Calculated properties

RPA+rSE@PBEsol//r²SCAN+rVV10 gives HF at the β-Si3N4(0001) surface with F and NH densities of 6.0 and 6.0 per nm² (coverage 0.67 per nm², intact) (remark: not checked against measurements) an adsorption energy (negative if bound) of -0.34 eV. r²SCAN+rVV10 predicts that a 6-atom palladium nucleus on the clean α-Al2O3(0001) surface (lowest form found, unreacted with the surface) (remark: this method missed its lab check) has an island binding energy per atom with respect to well-separated adatoms (> 0 if bound) of 1.11 eV, an energy required to detach a single atom from the cluster onto the bare surface as an isolated adatom of 1.55 eV, a mean adsorption energy per atom relative to free atoms (positive = exothermic) of 2.94 eV, a fragmentation energy into adsorbed clusters of 4 and 2 atoms of 2.12 eV and a fragmentation energy into adsorbed clusters of 3 and 3 atoms of 2.49 eV. HSE06-D3(BJ)//r²SCAN+rVV10 with a ωB97M-V cluster correction gives the reaction SiH2Cl2(g) → SiH2Cl* + Cl* (dissociative adsorption) at the two atoms of one dimer (bare Ge and bare Ge) on hydrogen-passivated (2×1) reconstruction of the germanium (001) surface, outside the reaction site (2.56 nm² cell) (remark: not checked against measurements) a ΔE_ads before reaction (negative if bound) of -0.57 eV and a reaction energy relative to the separated reactants of -1.69 eV. transition-state theory on ωB97M-V//r²SCAN+rVV10 predicts that the reaction O-H* + Hf(MeCp)2Me2 → O-Hf(MeCp)2Me* + CH4 (Hf(MeCp)2Me2 = dimethylbis(methylcyclopentadienyl)hafnium) on amorphous TiO2 surface bearing 4.1 OH groups per nm² (1.46 nm² cell, gas at 10 Pa) (remark: r2SCAN+rVV10 missed its lab check on sticking probabilities; one patch of a glass that a learned potential made) has an Arrhenius activation energy at 250 °C, relative to the adsorbed state of 0.38 eV, a log10(k/s⁻¹) from the adsorbed state at 250 °C of 8.2, a log10 of the reverse rate constant in s⁻¹ at 250 °C of -11.6 and a lg of the reactive collision probability at the surface at 250 °C of 0.0.